First-principles data

Within B2GP-PLYP-D3(BJ)//ωB97X-D3(BJ), the gas-phase dissociative ionization e⁻ + ZnMe2(thf) → ZnMe(thf) + CH3⁺ + 2 e⁻ (thf: tetrahydrofuran) (remark: not checked against measurements) is found to have a 0 K thermochemical limit for the reaction of 12.91 eV.